Simulation summary

1. W$_2$TaMoSe$_8$, isolated sheet: PBEsol mixing enthalpy ΔH$_{mix}$ with respect to WMoSe$_4$ and WTaSe$_4$ in the same 2D structure 6.904 meV per atom